Crystal; Space group; Functional; Remark; Result
Sr3YIrO6; No. 167; r2SCAN meta-GGA; -; "electron mass (in the ab plane) 3.8 m_e; electron mass (along c) 0.61 m_e"
BiInAl2S6; C2/c; r2SCAN meta-GGA; -; "bulk over shear modulus 2.46; longitudinal sound speed 5.04 km/s; transverse sound speed 2.59 km/s; mean sound speed 2.90 km/s; Debye temperature 303 K; minimum lattice thermal conductivity 0.70 W/(m K)"
CoPt4Cu2; No. 65; r2SCAN meta-GGA; -; "log moment slope with log volume -0.11; hydrostatic bulk modulus 219 GPa"
K2HgBrCl3; No. 166; HSE06 hybrid DFT; -; "calculated least direct gap 3.87 eV; calculated band gap with spin-orbit coupling 3.75 eV; calculated least direct gap with spin-orbit coupling 3.75 eV"
LaPdCuSi2; No. 119; r2SCAN meta-GGA; -; "reflectance (450 nm) 41 %; reflectance (550 nm) 43 %; reflectance (633 nm) 46 %; reflectance (650 nm) 47 %"
Mg3Ag4Zn4; I4/mmm; r2SCAN meta-GGA; -; "nearest neighbours (Ag–Zn) 2.70 Å; nearest neighbours (Zn–Zn) 2.70 Å; nearest neighbours (Mg–Zn) 2.83 Å; nearest neighbours (Mg–Ag) 2.84 Å"
NaGdTiO4; No. 57; r2SCAN shifted to the HSE06 gap; -; "onset of direct absorption at 1 per μm 4.30 eV; calculated onset above band gap 0.08 eV; onset of direct absorption at 10 per μm 5.62 eV; direct absorption at 589 nm 0.00 per μm; efficiency of an ideal solar cell 0.5 μm thick by direct absorption 0.0 %"
IrBr3; No. 162; r2SCAN+rVV10; -; "electron mass (in the ab plane) 1.9 m_e; electron mass (along c) 0.91 m_e"
Ba8Si; No. 139; r2SCAN meta-GGA; -; "field gradient Vzz (Si) -4.32 ×10²¹ V/m²; field gradient's asymmetry (Si) 0.00"
RbTl(SeO4)2; No. 148; r2SCAN meta-GGA; -; "electron density of states mass 0.68 m_e; effective density of conduction states at 300 K 1.4e+19 per cm³; distance to the next conduction band 2.47 eV; hole mass 5.0 m_e; hole density of states mass 8.1 m_e; effective density of valence states at 300 K 5.7e+20 per cm³"
Rb2CaPbF6; No. 225; r2SCAN shifted to the HSE06 gap; -; "onset of direct absorption at 10 per μm 6.38 eV; direct absorption at 589 nm 0.00 per μm; efficiency of an ideal solar cell 0.5 μm thick by direct absorption 0.0 %"
Hf2WAl; No. 123; r2SCAN meta-GGA; -; "absorption of a small sphere in water (400 to 700 nm) 9.0 μm²/μm³; absorption of a small sphere in water (700 to 1350 nm) 5.0 μm²/μm³"
K2TlDyI6; No. 146; r2SCAN+rVV10 shifted to the HSE06 gap; 4f levels left out; "onset of direct absorption at 1 per μm 3.97 eV; calculated onset above band gap 0.12 eV; onset of direct absorption at 10 per μm 4.06 eV; direct absorption at 589 nm 0.00 per μm; efficiency of an ideal solar cell 0.5 μm thick by direct absorption 0.0 %"
MgAg7Al4; No. 164; r2SCAN meta-GGA; -; volume 16.6 Å³/atom
VCoGa5; No. 123; r2SCAN meta-GGA; -; "states at the Fermi level per eV per atom of its element (V 3d) 1.31; states at the Fermi level per eV per atom of its element (Co 3d) 0.54; states at the Fermi level per eV per atom of its element (Ga 4s) 0.027; states at the Fermi level per eV per atom of its element (Ga 4p) 0.17"
Ac3SbS6; No. 36; r2SCAN+rVV10; -; "field gradient Vzz (Sb) -12.0 ×10²¹ V/m²; field gradient's asymmetry (Sb) 0.52; quadrupole coupling size (Sb) 157 MHz; highest NQR line (Sb) 45.0 MHz"